First-principles data

Task: estimate the r²SCAN result for YBi₂O₄I (space group P4/mmm).
Answer: vibrational contribution to the free energy at 50 K 46 meV atom⁻¹, vibrational contribution to the free energy at 100 K 42 meV atom⁻¹, vibrational contribution to the free energy at 200 K 26 meV atom⁻¹, vibrational contribution to the free energy at 298 K 0.0 meV atom⁻¹, vibrational contribution to the free energy at 600 K -117 meV atom⁻¹ and vibrational contribution to the free energy at 1000 K -331 meV atom⁻¹